## Ba–O in 10 nm of Ga21In15N36
VASP (PBE+U) results
trap energy measured from the top of the valence band: 0.5556 eV
Eb (electron capture): 0.514 eV
IQE at 1000 A/cm²: 48.1 %

## RhB [#187]
r2SCAN meta-GGA results
magnetic moment per atom: 0.00 μ_B/atom

## Al3LiB2O8 [#26]
DD-r2SCANH results
excess of the smallest direct bandgap over the fundamental bandgap at the DD-r2SCANH level: 0.05 eV

## FeMnSr2O6 [#123]
r2SCAN+U results
cell volume per atom: 11.3 Å^3/atom

## half-Heusler BiPdLu
r2SCAN+rVV10 results
magnetic moment per atom: 0.00 μ_B/atom

## dilute Sn in Ag (500 °C, +0.9 GPa)
Our DFT code (LDA) results
remark: positive pressure is hydrostatic tension
exchange barrier Eex: 0.517 eV
relaxation volume of the solute: 5.85 Å³
Arrhenius activation energy of the solute diffusivity: 1.59 eV
log10 of the solute diffusion coefficient in cm²/s: -12.25

## SrPtCd [Pnma]
DFT (PBE) results
heat of formation: -0.68 eV atom⁻¹

## cubic YHO [#216]
PBEsol, at the ground state's structure results
estimated depth of the Ce³⁺ 5d level below the conduction band edge: 0.60 eV